Simulation summary

Q: What does RPBE//rev-vdW-DF2 give for conversion of the ring species cyclo[C(CHC)CHCHCHCH]* to cyclo[C(CC)CHCHCHCH]* with release of H* onto Mo(110) (remark: not checked against measurements)?
A: The reaction energy (each species adsorbed separately) is -0.15 eV.

Q: What does HSE06 give for In on Hf's site next to a vacancy of O in monoclinic HfO2 (space group P21/c) (on the O site with 3 Hf neighbours at a mean 2.08 Å, net spin 0 μB at charge +1 and 1 μB at charge 0) (remark: one charge is never the lowest (negative U); such energies were too low in their lab check)?
A: The vertical emission energy if radiative (electron capture at charge +1) is 0.56 eV and the vertical photoionization energy (electron release from charge 0) is 3.35 eV.

Task: estimate the RPBE on rescaled r2SCAN geometries result for an unsupported 4.12-nm-thick nanosheet with (0001) faces, made of hexagonal tungsten monocarbide (WC) (space group P$\bar{6}$m2) (29 atomic layers thick, W-terminated top and bottom, current in the [1$\bar{1}$00] direction at 300 K) (remark: not checked against measurements).
Answer: ballistic conductance per width 16.3 G₀/nm, ballistic conductance per cross-sectional area 0.304 ×10¹⁵ S/m², ratio to the bulk's ballistic conductance per area 1.11 and ratio to the bulk's conductivity (at the same constant relaxation time) 1.09

Q: What does PW6B95-D3(BJ)//ωB97X-D3(BJ) give for the reactant complex of the gas-phase oxidative addition RhCl(PF3) + HCl → RhHCl2(PF3) (triplet) (remark: not checked against measurements)?
A: The enthalpy at 298 K relative to the separated reactants is -43.1 kJ/mol.

Task: estimate the RPBE//rev-vdW-DF2 result for B2 NiAl (space group Pm-3m) (remark: not checked against measurements).
Answer: harmonic free energy of formation at 200 °C -0.629 eV/atom, harmonic free energy of formation at 300 °C -0.628 eV/atom and harmonic free energy of formation at 400 °C -0.627 eV/atom

Task: estimate the r2SCAN+rVV10 result for antipolar o-HfO$_2$ (Pbca) with 6.25% of cation sites occupied by Lu and 6.25% by Nb (fully relaxed, single Hf$_{28}$Lu$_2$Nb$_2$O$_{64}$ SQS).
Answer: volume per cation site 32.94 Å³

Task: estimate the r2SCAN result for Mn$_{i}$ diffusion in cubic diamond (carbon) (path: the lowest for long-range travel, charge 0) (remark: a change of spin could lower the barrier; a doubtful electronic state; this method missed its lab check).
Answer: migration barrier at a hydrostatic volume change of -1.5% 1.756 eV, migration barrier at a hydrostatic volume change of +1.5% 1.621 eV, migration barrier at -2% biaxial strain in the (001) plane in the most favourable orientation 1.841 eV, migration barrier at +2% biaxial strain in the (001) plane in the most favourable orientation 1.618 eV, migration barrier at -1% strain under uniaxial stress along [110] in the most favourable orientation 1.828 eV and migration barrier at +1% strain under uniaxial stress along [110] in the most favourable orientation 1.844 eV

Q: What does r2SCAN give for a Ga atom (bonded to 4 O; 3.28 Å from the defect) at an O vacancy (charge 0; the missing O was bonded to 2 Ga and 1 Zn; nearest metals Ga at 1.4 Å, Zn at 1.8 Å, Ga at 2.1 Å, Ga at 3.3 Å and Zn at 3.3 Å) in amorphous GaZnO_x (Ga/Zn = 1/1) (remark: such values missed their lab check; a learned potential made the glass)?
A: The quadrupole coupling C_Q of ⁷¹Ga is -16.2 MHz and the field-gradient asymmetry η is 0.62.

Q: What does harmonic transition-state theory on r2SCAN+rVV10//rev-vdW-DF2 give for IrCl(CO)$_3$* dissociation into IrCl(CO)$_2$* and CO* on Ir(111) (remark: the same calculation in rev-vdW-DF2 missed its lab check on barriers; it probably has a faster way to split)?
A: The log10 of the forward rate constant in s⁻¹ (200 °C) is 12.4, the log10 of the forward rate constant in s⁻¹ (300 °C) is 12.5, the log10 of the forward rate constant in s⁻¹ (400 °C) is 12.5, the log10 of the backward rate constant in s⁻¹ (300 °C, per site at unit coverages) is 7.0 and the log10 of the reaction probability per collision from the gas (300 °C) is 0.0.

Task: estimate the transition-state theory on HSE06-D3(BJ)//r2SCAN+rVV10 result for the ligand transfer F* + Hacac → acac* + HF, which hands acac to a top Al atom (originally bonded to 2 O and 2 F) on fluorinated α-Al$_2$O$_3$(0001) with 10.2 F/nm² (simulation cell with a 1.37 nm² cross-section parallel to the surface) (remark: r2SCAN+rVV10 missed its lab check on barriers; the starting site has a lower form).
Answer: log10 of the rate constant of crossing the barrier in s⁻¹ (from the adsorbed state, 150 °C) 4.4, log10 of the rate constant of crossing the barrier in s⁻¹ (from the adsorbed state, 250 °C) 5.9 and log10 of the rate constant of crossing the barrier in s⁻¹ (from the adsorbed state, 350 °C) 7.0

Task: estimate the r2SCAN with spin–orbit coupling result for half-Heusler NiZnSb (r2SCAN-optimized geometry).
Answer: ballistic conductance per area (across the (001) plane) 0.738 ×10¹⁵ S/m², ballistic conductance per area (across the (110) plane) 0.731 ×10¹⁵ S/m² and ballistic conductance per area (across the (111) plane) 0.775 ×10¹⁵ S/m²

Task: estimate the HSE06 result for Bi on In's site in zinc-blende InP (space group F-43m) (remark: a further charge may be stable).
Answer: highest stable charge 2 e and lowest stable charge 0.00 e

Task: estimate the rev-vdW-DF2 result for SiH$_2$Br$_2$* on Si-terminated TiSi$_2$(021) (C49 phase, cell with a < c < b) (remark: this method missed its lab check on binding energies; some starts fell apart, so it may be short-lived).
Answer: harmonic free energy of adsorption at 10 Pa (200 °C) 0.83 eV, harmonic free energy of adsorption at 10 Pa (300 °C) 1.07 eV and harmonic free energy of adsorption at 10 Pa (400 °C) 1.31 eV

Q: What does PBE0-D3(BJ) give for the gas-phase reaction TiF4(OMe2) → TiF4 + Me2O?
A: The Ti-O distance to the leaving ligand in the reactant is 2.263 Å, the total Wiberg-Mayer bond order to the leaving ligand is 0.21, the relaxed force constant of the bond that breaks is 58 N/m, the Bader charge on the leaving ligand in the reactant is 0.07 e and the electronic dissociation energy to unrelaxed fragments is 95 kJ/mol.

Q: What does r2SCAN give for the In$_{Ga}$-H$_{i}$ complex in gallium mononitride (GaN) (charge -1, Cs symmetry, local vibrational mode: the 2nd highest of 3)?
A: The share of the mode's kinetic energy (on the defect's H) is 0.95 and the angle of the motion from the c axis (for the defect's H) is 89 degrees.

Task: estimate the transition-state theory on r2SCAN+rVV10 result for the reaction O-H* + AlEt3 → O-AlEt2* + C2H6 (AlEt3 = triethylaluminium) on methylated amorphous SiO2 (a model of SiOCH), with 2.8 Si-CH3 and 1.4 OH per nm² (1.45 nm² cell, gas at 10 Pa) (remark: this method missed its lab check on sticking probabilities; one patch of a glass that a learned potential made; the slab may have a lower form).
Answer: log10 of the net rate per site in s⁻¹, ignoring competing reactions (150 °C) 4.4, log10 of the net rate per site in s⁻¹, ignoring competing reactions (250 °C) 4.3, log10 of the net rate per site in s⁻¹, ignoring competing reactions (350 °C) 4.1 and log10 of the net rate per site in s⁻¹, ignoring competing reactions (450 °C) 3.6